First-principles data

When the reaction O-[C3H9Si]* + RuCpEt(CO)2 → O-Ru(C5H5)(CO)2* + [C3H9Si]Et (RuCpEt(CO)2 = dicarbonyl(cyclopentadienyl)(ethyl)ruthenium) at a full inhibitor layer of (dimethylamino)trimethylsilane (bound by SiMe3(NMe2) + H* → SiC3H9* + C2H7N; 2.8 per nm²), less one molecule per cell, on a-SiO₂ with a surface OH coverage of 4.1 per nm² (in-plane cell area 1.45 nm², pressure of the gas 10 Pa) is calculated with transition-state theory on rev-vdW-DF2//r²SCAN+rVV10 (remark: not checked against measurements; from a constrained structure, not a true saddle; one patch of a glass that a learned potential made; the final products' energy is unknown; the slab has a lower form; with estimated vibrations), the log10 of the site-normalized net reaction rate in s⁻¹ at 150 °C, with competing channels neglected is -55.7, the log10 of the site-normalized net reaction rate in s⁻¹ at 250 °C, with competing channels neglected is -45.3 and the log10 of the site-normalized net reaction rate in s⁻¹ at 350 °C, with competing channels neglected is -38.2.

When the O–Pt complex (Oᵢ–Pt(Si)) in diamond cubic Si (Fd3̄m, cubic) (charge -1, spin 1/2, about Cs symmetry, nucleus: O with 2 Si at 1.61 to 1.63 Å, part of the defect, 3.02 Å from the atom with the most spin) is calculated with HSE (remark: sensitive to the k-mesh), the Fermi contact hyperfine coupling a_iso of ¹⁷O is 1.44 MHz, the A_dip(¹⁷O) (A∥ = A_iso + 2A_dip) is -0.07 MHz, the ¹⁷O quadrupolar coupling constant CQ is -5.33 MHz, the η_EFG is 0.19 and the spin density integrated over the atom's Voronoi cell is 0.004 electrons.